First-principles data

crystal, case, functional, remark, perpendicular height of oxygen measured from the outermost atoms of the clean surface [angstrom], minimum O–Si interatomic distance [angstrom], minimum O–Ti interatomic distance [angstrom], minimum separation between this O and the remaining O adatoms [angstrom], QTAIM charge of O [e]
atomic O on the Si-terminated C49-TiSi2(021) surface, "axes a < c < b, the most weakly bound atom of an adsorbed layer of 9.8 O atoms/nm² (8 per cell), with the others left on the surface, most stable site", rev-vdW-DF2, "the real surface would probably be partly covered by its own adatoms; the layer reconstructs the surface, and other reconstructions may be lower", 0.16, 1.72, 1.92, 2.79, -1.39